DFT results

Formula, Method, Remark, ΔEr (each adsorbed species calculated separately) [eV]
the reaction Ru(C2H5)(CO)* → Ru(CO)* + C2H5* on Ru(10-11), r2SCAN+rVV10//rev-vdW-DF2, this method puts whole depositions too far uphill, -0.17